Computed values

r2SCAN meta-GGA run on Co at the Σ7 (111) twist grain boundary in fcc Cu, Cu-site substitution, solute areal density 2.58 nm⁻² (remark: the solute's site lies off the boundary plane; the solute changed the boundary's structure) finished: shortest Co–Cu interatomic distance = 2.52 Å, Bader charge q_B of the Co impurity = 0.19 e, grain boundary expansion relative to the clean boundary, measured along the boundary normal = 0.01 Å, local magnetic moment on the Co solute = 1.84 μ_B